{"compound": "low-cristobalite SiO2(101) (single-silanol coverage: 4.9 nm⁻²)", "system": "gain peak (mostly the antisymmetric C-H stretch of CH2 bonded to C and O) in the infrared difference spectrum (after less before, reacting groups only, field normal to the surface, 20 cm-1 line width) of the step O-H* + Hf(OEt)4 → O-Hf(OEt)3* + EtOH, 1.6 nm² cell", "method": "r2SCAN+rVV10", "remark": "such values missed their lab check in r2SCAN+rVV10; the product may have lower forms", "harmonic wavenumber [cm-1]": 3020}
{"compound": "amorphous InGaZnO4 surface carrying 6.9 × 10¹⁴ OH/cm²", "system": "loss peak (mostly the O-H stretch of OH bonded to Ga and In) in the infrared difference spectrum (after less before, reacting groups only, field normal to the surface, 20 cm-1 line width) of the step O-H* + Si2Cl6 → O-Si(SiCl3)Cl2* + HCl (SiCl3 = trichlorosilyl), 1.2 nm² cell", "method": "r2SCAN+rVV10", "remark": "such values missed their lab check in r2SCAN+rVV10; one small patch, and a learned potential made the glass; the product may have lower forms", "harmonic wavenumber [cm-1]": 3772}
{"compound": "bare Si(001) slab with the (2×1) reconstruction", "system": "band of the antisymmetric B-H stretch of BH2 bonded to C and Si (one mode per cell) at the reacting site after the step BH3(g) → BH2* + H* (at the two atoms of one dimer (bare Si and bare C)), 2.4 nm² cell", "method": "rev-vdW-DF2", "remark": "the product may have lower forms", "harmonic wavenumber [cm-1]": 2543}
{"compound": "bare Rh(111)", "system": "band of the scissor of CH2 bonded to C and Zn (one mode per cell) at the reacting site after the step ZnEt2 → ZnEt* + Et*, 1.0 nm² cell", "method": "rev-vdW-DF2", "remark": "such values missed their lab check in r2SCAN+rVV10; the product may have lower forms", "harmonic wavenumber [cm-1]": 1398}
{"compound": "zircon-type hafnium silicate", "system": "nitrogen-vacancy pair (N_O–Va_O), charge +3, C1 symmetry, local vibrational mode: the 2nd highest of 2, in a phonon gap", "method": "HSE06 at r2SCAN's lattice", "remark": "its lab check passed, but had no case like this", "harmonic wavenumber [cm-1]": 769}
{"compound": "Al(111) with no preadsorbed species", "system": "band of the antisymmetric C-H stretch of CH3 bonded to Si (4 modes per cell) at the reacting site after the step SiMe3* → SiMe2* + Me* (earlier: SiMe3(NMe2) dissociates at its bond to NMe2), 1.1 nm² cell", "method": "rev-vdW-DF2", "remark": "such values missed their lab check in r2SCAN+rVV10; the product may have lower forms", "harmonic wavenumber (intensity-weighted mean) [cm-1]": 2992}
{"compound": "GaAs (gallium arsenide)", "system": "magnesium-nitrogen pair (Mg_Ga–N_As), charge -1, C3v symmetry, local vibrational mode: the 2nd highest of 3, mainly a stretch of Mg-N", "method": "HSE06 at r2SCAN's lattice", "harmonic wavenumber (64-site cell, one k-point) [cm-1]": 488}
{"compound": "GaN (gallium nitride)", "system": "iron-magnesium pair (Fe_Ga–Mg_Ga), charge -1, Cs symmetry, local vibrational mode: the 3rd highest of 3, in a phonon gap", "method": "r2SCAN", "remark": "its lab check passed, but had no case like this", "harmonic wavenumber [cm-1]": 364, "harmonic wavenumber (²⁶Mg in place of ²⁴Mg at the defect's Mg) [cm-1]": 359}
{"compound": "HfO2(-111) (monoclinic, hydroxylated, terminal OH 2.3/nm², bridging OH 2.3/nm²)", "system": "band of the Hf-O stretch of OH bonded to Hf (one mode per cell) at the reacting site before the step O-H* + O-Hf(OH)3* → (O)2Hf(OH)2* + H2O (earlier: HfCl4 binds at O-H and loses Cl as HCl, then H2O replaces the grafted group's Cl with OH, releasing HCl (three times)), 1.3 nm² cell", "method": "PBEsol", "remark": "such values missed their lab check in r2SCAN+rVV10", "harmonic wavenumber [cm-1]": 698}
{"compound": "2×1 reconstruction of clean Si0.5Ge0.5(001)", "system": "band of the Si-Si stretch of SiH2 bonded to C and Si (mixed with the motion of the slab's own bonds; one mode per cell) at the reacting site after the step SiH3CH3(g) → SiH2CH3* + H* (at the two atoms of one dimer (bare Si and bare Si)), 2.5 nm² cell", "method": "rev-vdW-DF2", "remark": "the product may have lower forms", "harmonic wavenumber [cm-1]": 448}
{"compound": "cubic boron nitride", "system": "magnesium-hydrogen pair (Mg_B–H_i), charge -2, Cs symmetry, local vibrational mode: the highest of 3, mainly a stretch of B-H", "method": "r2SCAN", "remark": "rough, as the stretch pulls hard on its neighbours", "harmonic wavenumber [cm-1]": 2834, "harmonic wavenumber (D in place of the defect's H) [cm-1]": 2048, "harmonic wavenumber (¹⁰B in place of ¹¹B at a B 1.16 Å from the defect's H) [cm-1]": 2839}
{"compound": "4H-silicon carbide", "system": "titanium-nitrogen pair (Ti_Si–N_i), 4H polytype, charge 0, Cs symmetry, local vibrational mode: the 2nd highest of 2, mostly of atoms other than the defect's N, in a phonon gap", "method": "RPBE at r2SCAN's lattice", "remark": "its lab check passed, but had no case like this", "harmonic wavenumber [cm-1]": 661}
{"compound": "cubic zinc sulfide", "system": "aluminum-vacancy pair (Al_Zn–Va_Zn), charge -1, Cs symmetry, local vibrational mode: the highest of 5 found about its light atoms, mainly a stretch of S-Al", "method": "RPBE at r2SCAN's lattice", "remark": "the defect has a further local mode, which wasn't calculated", "harmonic wavenumber (64-site cell, one k-point) [cm-1]": 475}
{"compound": "β-Si3N4(0001) with NH2 and NH coverages of 6.0 and 6.0 nm⁻²", "system": "band of the symmetric N-H stretch of NH2 bonded to Si (one mode per cell) at the reacting site after the step N-H* + Hf(NMe2)4 → N-Hf(NMe2)3* + HNMe2, 1.5 nm² cell", "method": "PBEsol", "remark": "such values missed their lab check in r2SCAN+rVV10; the product may have lower forms", "harmonic wavenumber [cm-1]": 3392}
{"compound": "Ru(0001) with no preadsorbed species", "system": "band of the antisymmetric N-C stretch of CH3 bonded to N (mixed with the rock of CH3 bonded to N; one mode per cell) at the reacting site before the step NMe2* → MeN=CH2* + H* (earlier: NMe2 is adsorbed alone), 1.0 nm² cell", "method": "rev-vdW-DF2", "remark": "such values missed their lab check in r2SCAN+rVV10", "harmonic wavenumber [cm-1]": 1105}
{"compound": "InP (indium phosphide)", "system": "nitrogen-oxygen pair (N_P–O_P), charge -1, C1 but nearly Cs symmetry, local vibrational mode: the 3rd highest of 5", "method": "r2SCAN", "harmonic wavenumber [cm-1]": 439, "harmonic wavenumber (64-site cell, one k-point) [cm-1]": 434, "harmonic wavenumber (¹⁸O in place of ¹⁶O at the defect's O) [cm-1]": 416}
{"compound": "bare W(110)", "system": "band of the antisymmetric Ru-C stretch of CH2 bonded to C and Ru (mixed with the skeletal bend at C bonded to three C and Ru; torsion of CH3 bonded to C; 2 modes per cell) at the reacting site after the step Ru(dmbd)(CO)3 → Ru(dmbd)(CO)2* + CO* (dmbd = 2,3-dimethylbutadiene), 1.1 nm² cell", "method": "PBEsol", "remark": "such values missed their lab check in r2SCAN+rVV10; the product may have lower forms", "harmonic wavenumber (intensity-weighted mean) [cm-1]": 328}
{"compound": "Ge (germanium)", "system": "boron-lithium pair (B_Ge–Li_i), at the measured lattice, charge 0, C3v symmetry, local vibrational mode: the highest of 4, mainly a stretch of Ge-B", "method": "RPBE", "remark": "may depend on the cell's size and k-points", "harmonic wavenumber [cm-1]": 580}
{"compound": "monoclinic ZrO2", "space_group": "P21/c", "system": "Mg on Zr's site next to Si on Zr's site, charge -2, C1 symmetry, local vibrational mode: the 2nd highest of 3, mainly a stretch of O-Si", "method": "HSE06 at r2SCAN's lattice", "remark": "its lab check passed, but had no case like this; the structure may be metastable in r2SCAN", "harmonic wavenumber [cm-1]": 910}
{"compound": "cubic indium oxide", "system": "zirconium-oxygen pair (Zr_In–O_i), charge -1, C1 symmetry, local vibrational mode: the highest of 5", "method": "PBEsol at r2SCAN's lattice", "remark": "its lab check passed, but had no case like this", "harmonic wavenumber (80-site cell, one k-point) [cm-1]": 732}
{"compound": "bare Mo(110)", "system": "band of the Al-C stretch of CH3 bonded to Al (mixed with the rock of CH3 bonded to Al; one mode per cell) at the reacting site after the step AlMe2(OiPr) → AlMe(OiPr)* + Me*, 1.1 nm² cell", "method": "PBEsol", "remark": "such values missed their lab check in r2SCAN+rVV10; the product may have lower forms", "harmonic wavenumber [cm-1]": 623}
{"compound": "molybdenite (molybdenum disulfide)", "space_group": "P63/mmc", "system": "nitrogen at the sulfur position (N_S), 2H polytype, at the measured lattice, charge -1, C3v symmetry, local vibrational mode: the 2nd highest of 3, 2-fold degenerate", "method": "r2SCAN", "harmonic wavenumber [cm-1]": 552, "harmonic wavenumber (from the fewer displacements used to compare functionals) [cm-1]": 555, "harmonic wavenumber (¹⁵N in place of ¹⁴N at the defect's N) [cm-1]": 535}
{"compound": "hydroxylated MgO(111), with 13.1 bridging OH per nm²", "system": "band of the O-H stretch of OH bonded to three Mg (2 modes per cell) at the reacting site after the step O-H* + Hf(NMe2)4 → O-Hf(NMe2)3* + HNMe2, 0.9 nm² cell", "method": "PBEsol", "remark": "such values missed their lab check in r2SCAN+rVV10; the product may have lower forms", "harmonic wavenumber (intensity-weighted mean) [cm-1]": 3770}
{"compound": "hydroxylated hexagonal La2O3(0001), with 10.0 OH per nm²", "system": "band of the rock of CH3 bonded to Si (mixed with the antisymmetric Si-C stretch of CH3 bonded to Si; the lower in wavenumber of 2 such; 2 modes per cell) at the reacting site after the step O-H* + SiMe3(NMe2) → O-SiMe3* + HNMe2, 1.2 nm² cell", "method": "rev-vdW-DF2", "remark": "such values missed their lab check in r2SCAN+rVV10; one of several forms of this termination; the product may have lower forms", "harmonic wavenumber (intensity-weighted mean) [cm-1]": 731}